[RPBE] F at the (11-21)[1-100] symmetric tilt boundary in hexagonal close-packed Ru, solute coverage 1.19 atoms/nm² (remark: the same calculation in r2SCAN missed its lab check): segregation energy at the most stable site, relative to the most stable site in bulk Ru (negative = bound) = -1.06 eV
[r2SCAN] zinc-blende GeSi, Fe_Ge, modeled as ordered, uncharged defect: off-centre shift of iron relative to the lattice site = 0.00 Å
[LDA] rutile phase of TiO2, monodomain C2/m phase under (111) epitaxial strain of -2%, referred to ideal rutile axes a ≤ b, fixed-strain response at 0 K (remark: the same calculation in r2SCAN+rVV10 missed its lab check; functionals disagree on whether it's polar; undoped rutile TiO2 comes out much too soft): isotropic average of the static dielectric tensor = 234, static k value in the film thickness direction = 439, εs along a = 216, b-axis static dielectric constant = 216, static permittivity parallel to the c axis = 269
[TASK] CaZn2Al2 (I4/mmm) (remark: not checked against measurements): product of bulk resistivity and electron mean free path for current along a, with constant mean free path = 11.5 ×10⁻¹⁶ Ω m², product of bulk resistivity and electron mean free path for current along c, with constant mean free path = 13.0 ×10⁻¹⁶ Ω m², orientation-averaged ρ₀λ figure of merit in the constant-mean-free-path approximation = 12.0 ×10⁻¹⁶ Ω m²
[r2SCAN] InGaZnO4 (amorphous, low density, 5.24 g/cm³), Zn atom (bonded to 3 O; to 4 O without the defect; 3.02 Å from the defect) at an O vacancy (charge 0; the missing O was bonded to 1 In, 1 Ga and 1 Zn; nearest metals Ga at 1.5 Å, In at 1.9 Å, Zn at 3.0 Å, Zn at 3.4 Å and Zn at 3.7 Å) (remark: not checked against measurements; a learned potential made the glass; with the core hole its sign may differ): Zn 1s BE shift (initial state only) vs. mean Zn BE of the defect-free film = 0.99 eV, initial-state chemical shift of the Zn 1s XPS binding energy from the same atom's defect-free value = 1.01 eV
[r2SCAN] monoclinic ZrO2 (P21/c), Ru on Zr's site, net spin 2 μB at charge 0 and 1 μB at charge -1 (remark: this method missed its lab check): (0/1-) thermodynamic transition level above the valence band edge = 2.25 eV, (0/1-) thermodynamic transition level below the conduction band edge = 1.90 eV
[RPBE on r²SCAN geometries] Sn atom dissolved interstitially in amorphous Ta36Si14N50, relaxed from the largest voids, site-averaged (remark: not checked against measurements; a learned potential made the glass; the glass settled further at some sites): solution energy with bulk tin as the reference state = 1.96 eV
[r²SCAN+rVV10] a free-standing (111) film of 5 cation layers cut from cubic P-43m HfO2, at -3% biaxial strain, bare, held to its symmetry (remark: not checked against measurements; keeps its phase only while its symmetry is held): σ_surf along the 6.95 Å cell vector (tension-positive convention) = 6.24 N/m, surface stress component perpendicular to the 6.95 Å axis (positive in tension) = 6.22 N/m, abs. shear surface stress (along the 6.95 Å cell axis) = 0.01 N/m
[HSE06 on r²SCAN geometries] amorphous oxide with a metal composition of In:Ga:Zn = 1:1:2, O atom (bonded to 1 In and 2 Zn; 3.11 Å from the defect) at an O vacancy holding one H (charge +1; as H on metal; the missing O was bonded to 1 In and 3 Zn; nearest metals Zn at 1.8 Å, In at 2.1 Å, Zn at 2.3 Å, Zn at 2.5 Å and Zn at 3.6 Å) (remark: such values missed their lab check; a learned potential made the glass): C_Q(¹⁷O) = 5.10 MHz
[ωB97M-V without VV10//ωB97X-D3(BJ)] gaseous NbO2F, name: fluorodioxoniobium: magnitude of the dipole moment = 4.50 D
[rev-vdW-DF2] CH on Co/Si-terminated CoSi(100) with 12.8 preadsorbed Si atoms per nm², 1.17 nm² surface supercell: net Bader charge of the adsorbate = -1.72 e, work function change upon adsorption, ΔΦ = 0.05 eV, ω_max of the adsorbate (harmonic) = 3098 cm^-1
[rev-vdW-DF2//r²SCAN+rVV10] atomic F adsorbed on Si(100)-(2×1), with one H on each dimer atom, coverage of 0.85 nm⁻² (remark: not checked against measurements; a bond of the surface opens): electronic adsorption energy ΔE_ads, exothermic negative = -3.86 eV, energy of adsorption from half an isolated F2 molecule = -2.69 eV
[r²SCAN+rVV10] 180° ferroelectric domain wall lying in the (10-10) plane of wurtzite Al0.667Mg0.167Zr0.167N, IDB* zigzag inversion boundary, a single random decoration of 216 lattice sites: a_single-domain = 3.252 Å, single-domain lattice parameter c = 5.002 Å
[r²SCAN+rVV10] isolated H atom on unsupported monolayer WS2 (1H phase) with one upper-surface S vacancy, at the penetration transition state: wavenumber of the guest's highest vibration in the harmonic approximation (sheet immobilised) = 1609 cm^-1, 2nd highest harmonic vibrational frequency of the guest (sheet fixed) = 1113 cm^-1, harmonic wavenumber of the guest with the sheet held still (3rd highest mode, negative if imaginary) = -652 cm-1
[r²SCAN-D4//ωB97X-D3(BJ)] the gas-phase dissociative electron attachment e⁻ + GeFI2 → GeI2⁻ + F (remark: not checked against measurements): thermochemical threshold at 0 K = 1.66 eV
[B2GP-PLYP-D3(BJ)//ωB97X-D3(BJ)] gas-phase ion-pair formation e⁻ + GeCl4(PMe3) → GeCl3(PMe3)⁺ + Cl⁻ + e⁻ (remark: not checked against measurements): thermochemical threshold at 0 K = 5.37 eV
[ωB97M-V//PBE0-D3(BJ)] gas-phase reaction SnHMe3 → SnMe3 + H: bond dissociation energy at 298 K (as an enthalpy) = 320.4 kJ mol⁻¹, reaction Gibbs energy, ΔrG, at T = 298 K and p = 1 bar = 285 kJ mol⁻¹, reaction Gibbs energy, ΔrG, at T = 500 K and p = 1 bar = 261 kJ mol⁻¹, reaction Gibbs energy, ΔrG, at T = 700 K and p = 1 bar = 236 kJ mol⁻¹
[HSE06] w-GaN:Fe with Fe at 25% of cation sites, unstressed, disorder represented by a single Ga36Fe12N48 quasirandom cell (remark: this method missed its lab check; an electronic state is unsure): calculated bandgap (counting any defect levels) = 1.84 eV
[ωB97M-V/C-PCM//B3LYP-D4 with no outer waters and a literature proton hydration energy] reaction [Au(OH)(H2O)3]²⁺ ⇌ [Au(OH)2(H2O)2]⁺ + H⁺ in aqueous solution (remark: the same calculation in ωB97M-V/SMD missed its lab check): pKa value at 25 °C = -19.8
[rev-vdW-DF2] MoHCp adsorbed on Mo(111): net Bader charge of the adsorbate = -0.37 e, ΔΦ upon adsorption (1 adsorbate per 1.2 nm²) = -0.40 eV, ω_max of the adsorbate (harmonic) = 3156 cm^-1
[optB88-vdW//rev-vdW-DF2] reaction Rh(chd)* + O* → Rh(cyclo[CH2CHCHCHCHCH])* + OH* on Rh(111), chd: 1,3-cyclohexadiene (remark: this method puts whole depositions too far uphill): ΔEr (each adsorbed species calculated separately) = -0.08 eV
[CCSD(T)//ωB97X-D3(BJ)] gaseous EtCp, name: ethylcyclopentadienyl radical: electron affinity (adiabatic) = 1.73 eV
[r²SCAN-D4//PBE0-D3(BJ)] gas-phase reaction Cu(nacnac)(NMe3) → Cu(nacnac) + NMe3, nacnac: N,N'-dimethyl-2,4-pentanediiminato (remark: this method missed its lab check): bond dissociation energy at 298 K (as an enthalpy) = 81.4 kJ mol⁻¹
[scalar-relativistic MP2] single gas-phase pair of neutral B and O atoms, lowest electronic state found, relative to the separated-atom limit (remark: not checked against measurements): interatomic potential at 0.25 Å = 628.3 eV, interatomic potential at 0.3 Å = 421.8 eV, interatomic potential at 0.35 Å = 298.6 eV, interatomic potential at 0.4 Å = 221.2 eV, interatomic potential at 0.45 Å = 169.1 eV, interatomic potential at 0.5 Å = 127.2 eV
[r²SCAN-D4//ωB97X-D3(BJ)] the gas-phase dissociation BH2(PH3) → BH(PH3) + H (remark: not checked against measurements): dissociation energy at 0 K = 4.03 eV
[RPBE] diffusion of the Al self-interstitial along the Σ7 (321)[-111] symmetric tilt grain boundary in CsCl-type NiAl (remark: not checked against measurements; a path might leave an antisite behind; may depend on the cell's width): activation energy for migration along [1-45] = 1.20 eV
[LAK on r²SCAN geometries] amorphous In-Ga-Zn oxide (In:Ga:Zn = 4:2:3), Zn atom (bonded to 5 O; 3.26 Å from the defect) at interstitial H (charge +1; as a hydroxyl; nearest metals Ga at 2.5 Å, In at 2.5 Å, In at 2.6 Å, Ga at 2.7 Å and In at 2.8 Å) (remark: such values missed their lab check; a learned potential made the glass; the sign means little, as η is near 1): nuclear quadrupole coupling constant C_Q of ⁶⁷Zn = 12.8 MHz
[rev-vdW-DF2] NH3(ads) on hex. MoSi2(10-11) (Si-term.) (remark: this method missed its lab check): adsorbate binding energy (negative = attractive) = -0.95 eV
[DD-PBE0] N_O in amorphous In-Ga-Zn-O (In:Ga:Zn = 2:1:3), O site, originally CN = 4 with r(O–In) = 2.19, 2.22, 2.23, 2.25 Å (remark: a learned potential made the glass; not checked against measurements, and a related check on crystals missed; a single hole may be bound too weakly; one site in one model; includes a lasting rearrangement of the glass): effective U of the defect = 0.02 eV
[HSE06] MgO, Vac_Mg-Vac_Mg, most stable configuration of each charge state (remark: the pair may not be bound; the supercell may bias an open shell's anisotropy; not checked against measurements): lowest principal elastic dipole moment at charge -3 and EF = Ev (positive sign: defect expands the lattice) = 9.1 eV, elastic dipole tensor, middle principal component, q = -3, EF at VBM, positive if the defect expands the lattice = 12.0 eV, highest elastic dipole principal value for the defect with charge -3, Fermi level at the top of the valence band (expansion positive) = 13.3 eV
[rev-vdW-DF2] Ir(111) with adsorbed F2 and no other surface species or termination layer, coverage 0.98 per nm², reacted: split into 2 × F (on Ir), 1 F-F bond opened (remark: the same calculation in r2SCAN+rVV10 missed its lab check): E_ads for reactive adsorption from the gas phase (negative if exothermic) = -4.84 eV
[ωB97M-V/C-PCM//B3LYP-D4 with no outer waters] aqueous ligand exchange reaction [MoO4]²⁻ + C2H2O4 → [MoO3(C2O4)]²⁻ + H2O, ligand, in any protonation state: oxalate (remark: not checked against measurements, and ωB97M-V/SMD's mean absolute error on binding constants is 8.1 log units): decadic logarithm of Keq at 25 °C = 16.7